Simulation summary

DD-PBE0 on HSE06 geometries predicts that Al<sub>Ge</sub> in rutile germanium(IV) oxide (charge 0, spin 1/2, about Cs symmetry, nucleus: Ge with 6 O at 1.83 to 1.98 Å, 1.98 Å from the atom with the most spin) has a quadrupole coupling eQVzz/h of ⁷³Ge of 22.7 MHz and a net spin on the atom (in its Voronoi cell) of -0.008 electrons.